First-principles data

1. isolated slab with 7 metal-atom layers built from bulk antipolar Pbca ZrO2 in the (201) orientation, pristine surface, indexed using lattice parameters 10.1, 5.3 and 5.1 Å: one-shot HSE06 on r2SCAN+rVV10 orbitals and geometries (remark: not checked against measurements; the k-mesh can miss a band edge) ionisation potential averaged over the two faces 6.78 eV, E_vac − E_CBM averaged over both faces 1.49 eV, theoretical bandgap (counting any surface states) 5.29 eV
2. isolated slab with 8 metal-atom layers built from bulk P21/c Hf0.5Zr0.5O2 in the (101) orientation, bare, with alternating planes of hafnium and zirconium: one-shot HSE06 on r2SCAN+rVV10 orbitals and geometries (remark: this method missed its lab check; the k-mesh can miss a band edge) average bulk-referenced IP of the two surfaces 6.96 eV
3. unsupported (101) nanosheet comprising 5 cationic layers of t-HfO2 (P42/nmc), planes indexed using lattice constants 3.6, 3.6, 5.2 Å, after adsorption of 1 HCl on each face of the 45 Å² cell: one-shot HSE06 on r2SCAN+rVV10 orbitals and geometries (remark: this method missed its lab check; sensitive to the arrangement of H; the k-mesh can miss a band edge) average bulk-referenced IP of the two surfaces 8.84 eV